Calculated properties

1. Cd at the (11-21)[1-100] symmetric tilt grain boundary in hcp Ti, substituting for Ti 1.8 Å from the boundary plane, one solute atom per 0.74 nm²: DFT-r2SCAN (remark: this method missed its lab check) segregation energy from a substitutional site in bulk Ti (negative if bound) -0.04 eV